First-principles data

Task: estimate the SCAN result for BeGeCTe in I2₁2₁2₁, no. 24 (remark: doubtful).
Answer: electronic DOS in a window of about ±0.2 eV centered on the Fermi energy 0.095 states/eV per atom